## monoclinic ZrO$_2$ (P2$_1$/c), H in an interstitial position (H$_{i}$), charge 0, spin 1/2, about C1 symmetry, nucleus: Zr with 7 O at 2.08 to 2.26 Å, 3.24 Å from the atom with the most spin
r2SCAN on HSE06 geometries results
remark: not checked against measurements; this charge is never the stable one
quadrupolar coupling constant of ⁹¹Zr: -14.3 MHz

## HfZrO4 (Pc), Ge on Hf's site, polar orthorhombic phase, Hf and Zr in alternate (001) planes, charge -1, spin 1/2, about C1 symmetry, nucleus: Zr with 7 O at 2.06 to 2.29 Å, 3.45 Å from the atom with the most spin
hybrid DFT (HSE06) results
remark: this charge is never the stable one; the sign means little, as η is near 1
quadrupolar coupling constant of ⁹¹Zr: 18.3 MHz
η$_Q$: 0.94